| crystal | functional | work of separation [J m-2] | smallest cross-interface atomic separation [angstrom] | interfacial dipole [eV] |
|---|---|---|---|---|
| tetragonal MgF₂(101)/hexagonal BaNiO₃(101̄0) stack | r2SCAN+rVV10 | 0.633 | 2.20 | 1.87 |